Computed values

Calculations on the splitting of a free WCl(OH) molecule into neutral W(OH) and Cl fragments with PBE0-D3(BJ)//ωB97X-D3(BJ) (remark: not checked against measurements; a ground state's spin is unsure) yield a bond strength (BDE, 0 K) of 4.84 eV.
With B2GP-PLYP-D3(BJ)//ωB97X-D3(BJ), we obtain for the gas-phase dissociation AlCl3(NMe3) → AlCl3 + NMe3 (remark: not checked against measurements) a bond strength (BDE, 0 K) of 1.94 eV.
With ωB97M-V//ωB97X-D3(BJ), we obtain for the gas-phase dissociation tBuOH → CH3C(CH2)(CH3)OH + H (parent molecule: tert-butanol) (remark: not checked against measurements) a bond strength (BDE, 0 K) of 4.35 eV.
With PBE0-D3(BJ)//ωB97X-D3(BJ), we obtain for the gas-phase dissociation Mo(NtBu)Br → Mo(NtBu) + Br (remark: not checked against measurements; a ground state's spin is unsure) a bond strength (BDE, 0 K) of 4.67 eV.
Calculations on the gas-phase dissociation MnCl(CO) → Mn(CO) + Cl with r²SCAN-D4//ωB97X-D3(BJ) (remark: not checked against measurements; a ligand is only loosely held, with no true bond) yield a bond strength (BDE, 0 K) of 5.05 eV.
Calculations on the gas-phase dissociation GeMe2Cl2 → GeMe2Cl + Cl with CCSD(T)//ωB97X-D3(BJ) (remark: not checked against measurements) yield a bond strength (BDE, 0 K) of 4.30 eV.
With r²SCAN-D4//ωB97X-D3(BJ), we obtain for the reaction Cr(CO)3(g) → Cr(CO)2(g) + CO(g) (remark: not checked against measurements; a ground state's spin is unsure) a bond strength (BDE, 0 K) of 1.43 eV.
With r²SCAN-D4//ωB97X-D3(BJ), we obtain for the gas-phase dissociation Mg(CF3)Cl → Mg(CF3) + Cl (remark: not checked against measurements) a bond strength (BDE, 0 K) of 4.67 eV.
With B2GP-PLYP-D3(BJ)//ωB97X-D3(BJ), we obtain for the splitting of a free CHClBr2 molecule into neutral CClBr2 and H fragments (remark: not checked against measurements) a bond strength (BDE, 0 K) of 3.87 eV.
With r²SCAN-D4//ωB97X-D3(BJ), we obtain for the gas-phase dissociation Mo(SiH3)F5 → Mo(SiH3)F4 + F (remark: not checked against measurements) a bond strength (BDE, 0 K) of 3.86 eV.
Calculations on NF–NF bond cleavage in gas-phase N2F2 (parent molecule: difluorodiazene) with CCSD(T)//ωB97X-D3(BJ) (remark: not checked against measurements) yield a bond strength (BDE, 0 K) of 3.93 eV.
With ωB97M-V//ωB97X-D3(BJ), we obtain for the splitting of a free SiFClBr2 molecule into neutral SiFClBr and Br fragments (remark: not checked against measurements) a bond strength (BDE, 0 K) of 3.97 eV.